formula & symmetry & case & functional & substitution energy [eV] \\
\hline
TiFeO4 & I-4m2 & Co substituting for Fe, 1 in 5 & r²SCAN & 1.15 \\